Calculated properties

Calculations on IrRuZnGa (space group No. 216) with r²SCAN yield a volume of 13.6 Å³ per atom.